Bi₂Sb₂S₃TeSe₂ [No. 6] / PBE+D3 / mixing enthalpy with respect to Cm Bi₂Sb₂S₃Se₃ and Cm Bi₂Sb₂S₃Te₃ 14.01 meV atom⁻¹